When the (001) facet of beta-FeB (Pnma, #62) (slab thickness = 5.9 Å) is calculated with DFT-PBEsol, the magnetic moment per atom is 0.9 Bohr magnetons per atom. When hexagonal W3Pd3SiGe2 (P-6, #174) is calculated with PET-OMat-S (machine-learned potential), the heat of formation is 0.0 eV atom⁻¹.